Calculations on ML ZrSe$_{2}$ atop polar ML CuBiP$_{2}$Se$_{6}$ (√3×√3 on 1×1 cells, rotated by 30°, the polar layer strained to fit, as the polar layer's dipole switches from away from ZrSe2 to toward it) with HSE06 on r2SCAN+rVV10 geometries (remark: not checked against measurements) yield a change in the valence band discontinuity ΔE$_{v}$ (ZrSe$_{2}$ minus polar layer) of -0.258 eV, a CBO change (ZrSe$_{2}$ minus polar layer) of -0.259 eV and a change in the average electrostatic potential at the ZrSe$_{2}$ atoms relative to that at the polar-layer atoms of 0.273 V.